Calculations on the reaction 1/2 F2(g) → F(surface) on Rh(100) + 27.9 F/nm² (adsorbed on the bare surface) (1.15 nm² cell) with RPBE//r²SCAN+rVV10 (remark: r2SCAN+rVV10 missed its lab check; a rebuilt layer, which a real surface needn't reach; its electronic state is in doubt; r2SCAN+rVV10's magnetism here may be an artefact) yield an average ΔE of reaction over the coverage range from zero to the present coverage of -1.88 eV and a ΔEr averaged over the coverage interval starting at 20.9 nm⁻² and ending at this coverage of -1.64 eV.
With r2SCAN meta-GGA, we obtain for an O atom (bonded to 1 In and 3 Zn; 2.75 Å from the defect) at an O vacancy holding two H (charge +2; as one H on metal and a hydroxyl; the missing O was bonded to 3 In and 1 Zn; nearest metals Zn at 1.7 Å, In at 2.0 Å, In at 2.6 Å, In at 3.0 Å and In at 3.6 Å) in a-In-Zn-O (cation ratio In:Zn = 1:3) (remark: such values missed their lab check; a learned potential made the glass) a ¹⁷O quadrupolar coupling constant C_Q of 3.47 MHz and an asymmetry ηQ of the quadrupole coupling tensor of 0.23.